Relaxed structures from a DFT study of a C vacancy near the interface of SiO2 on the polar faces of 4H-SiC (model 3)

They can include metastable forms and reference structures, such as a clean host or a free molecule. Learned potentials proposed many of the starting structures, and made any amorphous part.

A periodic cell (C181H16O124Si238, charge +2), relaxed in HSE06:
559
Lattice="10.6704 11.089 0 -11.524 11.089 0 -0.2774 0.1456 26.3739" pbc="T T T"
C 4.118 4.496 0.606
C 3.27 7.488 0.598
C 3.684 15.577 0.617
C 2.846 18.567 0.592
C 1.954 2.18 0.749
C -0.971 3.012 0.734
C 1.151 5.219 0.75
C -5.592 9.641 0.691
C 5.504 9.65 0.686
C -3.495 11.875 0.684
C 7.605 11.879 0.674
C -6.498 12.613 0.705
C 4.597 12.615 0.714
C -1.397 14.099 0.742
C -4.391 14.854 0.679
C 6.699 14.852 0.686
C 0.036 0.052 0.751
C -1.807 5.967 0.797
C -4.791 6.706 0.774
C 6.309 6.711 0.765
C 0.332 8.17 0.813
C -2.588 8.975 0.836
C 8.509 8.977 0.818
C -8.687 10.41 0.835
C -0.391 11.141 0.777
C 1.527 13.268 0.784
C 0.723 16.306 0.756
C -2.231 17.056 0.8
C -0.095 19.259 0.796
C 2.409 10.411 0.858
Si -7.814 13.84 1.234
Si 0.723 3.493 1.338
Si -2.256 4.239 1.321
Si 2.864 5.737 1.261
Si -6.093 7.937 1.307
Si 5.011 7.944 1.297
Si -6.914 10.883 1.284
Si 4.19 10.886 1.286
Si -1.762 12.355 1.28
Si 9.344 12.351 1.276
Si -4.792 13.118 1.309
Si 6.31 13.115 1.312
Si 3.286 13.84 1.251
Si 0.294 14.589 1.349
Si -2.681 15.333 1.324
Si -5.68 16.071 1.3
Si 5.412 16.066 1.308
Si 2.434 16.828 1.27
Si -0.111 6.447 1.368
Si -3.077 7.198 1.353
Si 2.028 8.656 1.375
Si -0.867 9.445 1.412
Si -3.929 10.182 1.37
Si 7.176 10.185 1.365
Si -0.536 17.545 1.371
Si -3.498 18.294 1.35
Si 1.601 19.745 1.372
Si -1.297 20.534 1.407
Si -9.902 11.631 1.622
Si 1.192 11.624 1.647
C 0.744 3.496 3.232
C -2.247 4.234 3.218
C 2.882 5.728 3.177
C -3.086 7.212 3.24
C -6.092 7.939 3.204
C 5.007 7.941 3.199
C -3.933 10.16 3.246
C 7.165 10.162 3.24
C -6.931 10.886 3.2
C 4.167 10.888 3.206
C -1.799 12.365 3.21
C 9.301 12.363 3.201
C -4.8 13.111 3.201
C 6.298 13.109 3.203
C -7.805 13.849 3.164
C 3.291 13.847 3.178
C 0.317 14.585 3.242
C -2.674 15.325 3.22
C -5.669 16.069 3.193
C 5.426 16.066 3.2
C 2.454 16.818 3.184
C -3.511 18.305 3.235
C -0.103 6.453 3.256
C 2.041 8.658 3.29
C -0.923 9.42 3.324
C -0.527 17.547 3.256
C 1.611 19.753 3.261
C -1.348 20.514 3.286
C -9.911 11.63 3.413
C 1.182 11.619 3.463
Si 2.455 3.995 3.823
Si -3.527 5.467 3.836
Si 4.582 6.213 3.825
Si -4.383 8.429 3.848
Si 6.724 8.433 3.844
Si -5.23 11.389 3.844
Si 5.88 11.387 3.846
Si -3.095 13.604 3.837
Si 8.012 13.594 3.835
Si -6.093 14.345 3.816
Si 5.011 14.343 3.82
Si 2.029 15.095 3.831
Si -3.953 16.566 3.836
Si 4.152 17.303 3.834
Si 0.309 1.789 3.905
Si -0.538 4.724 3.858
Si 1.605 6.923 3.86
Si -1.382 7.676 3.873
Si -7.359 9.169 3.861
Si 3.756 9.17 3.851
Si 0.769 9.869 3.908
Si -2.233 10.659 3.866
Si 8.88 10.651 3.871
Si -8.183 12.136 3.884
Si 2.929 12.141 3.883
Si -0.13 12.891 3.903
Si -0.966 15.829 3.861
Si 1.18 18.035 3.872
Si -1.801 18.786 3.879
Si 0.339 20.973 3.944
C 2.457 4.003 5.727
C -3.52 5.473 5.732
C 4.581 6.219 5.724
C -4.377 8.427 5.742
C 6.715 8.432 5.738
C 3.73 9.189 5.746
C -5.222 11.385 5.738
C 5.872 11.383 5.74
C -3.09 13.602 5.735
C 8.009 13.599 5.733
C -6.085 14.346 5.716
C 5.016 14.342 5.719
C 2.033 15.091 5.735
C -3.951 16.566 5.731
C 4.158 17.305 5.73
C 0.319 1.787 5.784
C -0.528 4.737 5.752
C 1.595 6.952 5.753
C -1.368 7.689 5.764
C -7.36 9.174 5.756
C 8.867 10.647 5.762
C -2.219 10.657 5.759
C -8.195 12.136 5.769
C 2.906 12.127 5.771
C -0.118 12.873 5.784
C -0.957 15.828 5.754
C 1.182 18.041 5.763
C -1.808 18.785 5.769
C 0.333 20.99 5.817
Si -4.807 13.114 6.35
Si -5.658 16.07 6.347
Si 0.756 3.508 6.385
Si -2.236 4.237 6.358
Si 2.898 5.706 6.378
Si -0.101 6.444 6.399
Si -3.112 7.191 6.373
Si -6.092 7.936 6.373
Si 5.025 7.924 6.374
Si 2.116 8.591 6.421
Si -1.083 9.376 6.442
Si -3.964 10.144 6.376
Si 7.16 10.149 6.371
Si -6.93 10.894 6.384
Si 4.189 10.898 6.396
Si -9.914 11.641 6.404
Si 1.22 11.797 6.45
Si -1.827 12.387 6.397
Si 9.287 12.371 6.383
Si 6.301 13.111 6.351
Si -7.783 13.861 6.368
Si 3.322 13.888 6.378
Si 0.332 14.631 6.394
Si -2.666 15.337 6.358
Si 5.435 16.075 6.352
Si 2.459 16.819 6.379
Si -0.524 17.56 6.391
Si -3.517 18.289 6.367
Si 1.611 19.76 6.412
Si -1.381 20.504 6.413
C -2.226 4.247 8.234
C -3.083 7.202 8.246
C -4.806 13.109 8.227
C 6.295 13.107 8.229
C -7.793 13.863 8.245
C 3.307 13.863 8.248
C -2.654 15.339 8.234
C -5.664 16.076 8.229
C 5.436 16.074 8.232
C -3.512 18.294 8.246
C 0.761 3.513 8.27
C 2.879 5.726 8.258
C -0.091 6.473 8.275
C -6.088 7.934 8.257
C 5.006 7.936 8.252
C 2.015 8.693 8.269
C -0.934 9.426 8.283
C -3.94 10.141 8.253
C 7.157 10.14 8.253
C -6.935 10.893 8.261
C 4.165 10.893 8.262
C -9.919 11.643 8.295
C 1.173 11.63 8.284
C -1.811 12.372 8.257
C 9.29 12.368 8.255
C 0.333 14.605 8.272
C 2.455 16.814 8.264
C -0.518 17.566 8.276
C 1.608 19.764 8.297
C -1.379 20.509 8.3
Si -3.941 3.753 8.834
Si -4.37 14.844 8.833
Si 2.041 2.28 8.92
Si -0.95 3 8.874
Si 4.154 4.486 8.887
Si 1.18 5.231 8.915
Si -1.801 5.972 8.883
Si -4.795 6.712 8.869
Si 6.311 6.71 8.866
Si 3.315 7.429 8.916
Si 0.325 8.182 8.948
Si -2.672 8.911 8.921
Si -5.66 9.657 8.886
Si 5.453 9.658 8.886
Si -8.641 10.402 8.918
Si 2.471 10.407 8.918
Si 10.563 11.146 8.931
Si -0.547 11.159 8.935
Si -3.524 11.876 8.864
Si 7.585 11.87 8.862
Si -6.524 12.626 8.871
Si 4.584 12.63 8.875
Si 1.619 13.396 8.926
Si -1.383 14.101 8.878
Si 3.727 15.586 8.892
Si 0.753 16.338 8.917
Si -2.225 17.072 8.88
Si 2.877 18.53 8.926
Si -0.097 19.288 8.948
Si -3.078 20.004 8.921
C -0.949 2.992 10.747
C -3.936 3.756 10.691
C -4.779 6.717 10.738
C -3.522 11.86 10.726
C 7.576 11.858 10.727
C -6.532 12.626 10.749
C 4.566 12.625 10.748
C -1.377 14.083 10.747
C -4.364 14.845 10.69
C -5.208 17.806 10.736
C -0.115 0.067 10.837
C 4.142 4.492 10.773
C 1.175 5.244 10.805
C -1.779 5.984 10.758
C 3.292 7.439 10.815
C -2.637 8.907 10.82
C -5.655 9.651 10.764
C 5.442 9.651 10.761
C -8.642 10.408 10.808
C 2.453 10.408 10.796
C -0.542 11.156 10.828
C -9.479 13.38 10.822
C 1.617 13.377 10.818
C 3.716 15.58 10.777
C 0.749 16.333 10.809
C -2.206 17.075 10.759
C 2.871 18.523 10.829
C -3.069 19.994 10.828
C 0.336 8.213 10.852
C -0.09 19.301 10.863
Si -2.217 4.245 11.304
Si -5.223 4.987 11.3
Si -4.806 13.114 11.276
Si 6.297 13.111 11.276
Si -2.647 15.34 11.305
Si -5.652 16.077 11.298
Si 0.737 3.516 11.408
Si -3.075 7.156 11.432
Si -6.076 7.92 11.389
Si 5.023 7.921 11.382
Si -3.946 10.141 11.382
Si 7.156 10.139 11.382
Si -6.927 10.894 11.39
Si 4.174 10.894 11.387
Si -9.919 11.651 11.437
Si 1.178 11.651 11.435
Si -1.863 12.387 11.425
Si 9.24 12.383 11.425
Si 0.308 14.611 11.409
Si -3.501 18.25 11.433
Si 2.869 5.703 11.472
Si -0.087 6.477 11.461
Si -9.048 8.701 11.494
Si 2.048 8.701 11.489
Si -0.948 9.441 11.513
Si -7.765 13.87 11.468
Si 3.337 13.871 11.47
Si 2.444 16.795 11.479
Si -0.515 17.572 11.464
Si -1.375 20.53 11.515
C -2.19 4.261 13.12
C -5.242 4.993 13.109
C -4.809 13.091 13.08
C 6.288 13.09 13.08
C -2.616 15.35 13.121
C -5.669 16.082 13.107
C 5.025 7.885 13.249
C -3.955 10.113 13.249
C 0.707 3.528 13.282
C -3.069 7.112 13.349
C -6.069 7.885 13.256
C 7.139 10.113 13.25
C -6.904 10.889 13.269
C 4.189 10.889 13.262
C -9.918 11.687 13.315
C 1.179 11.686 13.308
C -1.914 12.397 13.341
C 9.182 12.397 13.345
C 0.281 14.615 13.281
C 2.863 5.685 13.422
C -0.061 6.496 13.373
C -9.015 8.731 13.424
C 2.082 8.731 13.413
C -7.728 13.878 13.44
C 3.368 13.877 13.438
C 2.437 16.772 13.43
C -0.489 17.585 13.377
C -3.498 18.199 13.351
C -0.941 9.468 13.461
C -1.37 20.557 13.47
Si 0.238 1.805 13.835
Si -2.816 2.661 13.846
Si -4.357 8.355 13.832
Si 6.739 8.355 13.83
Si -5.197 11.428 13.766
Si 5.898 11.427 13.762
Si -0.19 12.894 13.831
Si -3.244 13.752 13.847
Si -0.586 4.768 13.884
Si -3.562 5.268 13.867
Si 4.632 6.143 13.853
Si -8.164 12.119 13.914
Si 2.934 12.12 13.91
Si -5.875 14.397 13.875
Si 5.224 14.396 13.876
Si -1.012 15.859 13.884
Si -3.989 16.359 13.866
Si 4.206 17.232 13.859
Si 2.387 3.92 14.031
Si 1.651 7.006 14.029
Si -1.383 7.691 14.003
Si -7.239 9.167 13.959
Si 3.858 9.166 13.953
Si -2.32 10.668 13.988
Si 8.776 10.668 13.991
Si 1.96 15.01 14.034
Si 1.223 18.095 14.036
Si -1.811 18.78 14.007
Si -10.29 10.004 14.064
Si 0.808 10.002 14.059
C -3.935 3.736 15.086
C -4.363 14.826 15.085
O 0.086 1.885 15.442
O 6.021 11.649 15.373
O -5.057 11.653 15.377
O -0.338 12.963 15.439
O -0.899 4.845 15.508
O -6.236 5.932 15.465
O 4.854 5.936 15.459
H -1.401 7.668 15.484
O -4.384 8.251 15.453
O 6.704 8.25 15.451
O -8.102 11.935 15.533
O 2.992 11.936 15.527
O -1.32 15.929 15.509
H -1.834 18.75 15.488
O -6.857 9.145 15.583
O 4.233 9.145 15.577
O -2.633 10.678 15.617
O 8.452 10.683 15.619
O 2.048 3.645 15.656
O 1.777 7.216 15.659
O -10.086 10.259 15.704
O 1.015 10.255 15.697
O 1.619 14.727 15.658
O 1.344 18.298 15.668
H -3.931 3.729 16.17
H -4.361 14.821 16.17
Si -3.976 11.101 16.445
Si 7.106 11.104 16.441
Si 1.011 2.663 16.508
Si -5.537 8.741 16.48
Si 5.552 8.741 16.477
Si 0.581 13.744 16.508
Si -9.13 11.269 16.59
Si 1.97 11.265 16.587
Si -0.586 4.899 17.096
Si 4.709 6.043 17.057
Si -1.012 15.982 17.096
Si 4.289 17.132 17.063
Si 1.865 6.772 17.217
Si 1.439 17.854 17.224
O -4.787 9.946 17.259
O 6.299 9.947 17.257
O 1.273 12.544 17.319
O -9.822 12.552 17.32
O 7.472 12.291 17.448
O 0.007 3.449 17.498
O 0.585 5.895 17.473
O 3.173 5.881 17.466
O -5.874 7.528 17.487
O 5.213 7.528 17.484
O -3.597 12.277 17.461
O -0.429 14.526 17.495
O 0.167 16.964 17.484
O 2.753 16.972 17.471
O -8.388 10.544 17.811
O 2.719 10.543 17.804
O -6.022 15.943 17.78
O 5.082 15.946 17.792
O -1.765 5.501 18.031
O -2.195 16.594 18.02
O 1.834 7.858 18.411
O 1.401 18.941 18.418
Si 7.177 12.748 18.947
Si -3.911 12.75 18.953
O -4.487 14.256 18.981
O 6.621 14.262 19
Si -5.795 15.182 19.186
Si 5.313 15.191 19.201
Si -1.468 6.287 19.447
O -0.574 7.654 19.423
Si -8.52 10.54 19.426
Si 2.592 10.538 19.42
Si -1.897 17.367 19.443
O -1.008 18.738 19.429
O -7.051 14.259 19.617
O 4.056 14.27 19.636
Si 0.922 8.227 19.713
O -4.978 11.765 19.682
O 6.102 11.77 19.674
Si 0.489 19.309 19.719
O -9.937 9.829 19.837
O 1.17 9.835 19.831
O -2.522 12.698 19.783
O 8.575 12.659 19.759
O -7.266 9.629 19.917
O 3.842 9.619 19.91
O -2.917 6.718 19.99
O -3.345 17.78 20.005
O -8.464 12.035 20.062
O 2.653 12.033 20.055
O -5.084 5.222 20.329
O -5.527 16.299 20.318
O -0.699 5.199 20.383
O -1.114 16.266 20.355
O -5.226 7.874 20.497
O 5.875 7.857 20.519
Si -4.316 6.571 20.77
Si -7.672 13.273 20.752
Si 3.433 13.272 20.759
Si -4.747 17.633 20.779
Si -6.32 8.941 21.031
Si 4.783 8.937 21.033
O 1.371 7.633 21.164
O 0.943 18.713 21.169
Si -5.238 11.689 21.29
Si 5.861 11.689 21.285
Si 8.644 12.74 21.363
Si -2.47 12.785 21.388
O -5.509 10.161 21.744
O 5.594 10.16 21.738
O -6.491 12.631 21.657
O 4.611 12.63 21.668
O -8.584 14.153 21.749
O -1.626 3.136 21.794
Si -0.737 4.472 21.821
O 2.509 14.137 21.758
O -2.108 14.281 21.827
Si -1.164 15.584 21.814
O -7.278 8.134 22.043
O 9.695 11.694 21.992
O -1.398 11.763 22.025
O -3.917 12.324 21.98
O 7.189 12.318 21.963
O 2.808 5.715 22.102
O 3.815 8.152 22.053
O 2.374 16.786 22.099
O -3.971 6.413 22.349
Si 2.476 7.291 22.293
Si 2.053 18.364 22.292
O 0.711 4.158 22.435
O 0.274 15.226 22.426
O -4.409 17.442 22.357
Si 2.309 4.265 22.615
Si 1.872 15.34 22.616
O -1.485 5.469 22.826
O -1.866 16.652 22.785
O 8.782 9.592 23.276
O -2.337 9.654 23.296
Si -2.856 6.002 23.428
Si 9.509 11.029 23.441
Si -3.267 17.061 23.421
Si -1.594 11.082 23.463
O 2.024 7.611 23.86
O 1.614 18.674 23.862
O -11.219 11.035 24.12
O -0.126 11.05 24.142
O 2.716 4.197 24.202
O 2.262 15.273 24.208
O -2.385 7.281 24.282
O -2.902 18.333 24.329
Si -2.998 8.735 24.446
Si -3.458 19.814 24.434
O -3.425 4.991 24.527
O 6.458 8.66 24.534
O -2.493 11.931 24.497
O 8.593 11.871 24.463
O -3.732 15.956 24.481
O -4.6 8.607 24.581
O 4.818 15.139 24.642
O -6.238 15.246 24.617
O -7.104 9.079 24.699
O 3.96 9.125 24.707
O -5.124 11.08 24.686
O 5.931 11.144 24.694
O -4.426 13.498 24.685
O 6.791 13.55 24.672
O 4.076 6.417 24.781
O 3.665 17.463 24.779
Si -7.911 7.707 25.049
Si 3.168 7.743 25.047
Si 3.916 4.83 25.105
Si 3.475 15.882 25.113
Si -5.692 9.654 25.211
Si 5.383 9.699 25.198
Si -3.938 12.075 25.201
Si 7.171 12.09 25.189
Si -4.765 14.963 25.194
Si 6.316 14.969 25.204
Si -10.7 11.484 25.567
Si 0.396 11.483 25.59
O 1.364 1.966 25.727
O -2.504 9.398 25.835
O 8.56 9.398 25.811
O 1.735 10.542 25.829
O -9.352 10.554 25.803
O 0.946 13.044 25.764
H -1.214 3.18 26.011
H 0.818 5.356 26.026
H 6.051 6.863 26.044
H -6.767 12.741 25.981
H 4.323 12.747 25.989
H -1.638 14.269 26.018
H 0.391 16.441 26.032
H -2.058 6.134 26.081
H -5.047 6.85 26.054
H 0.055 8.334 26.09
H -2.481 17.222 26.084
H -0.375 19.415 26.074
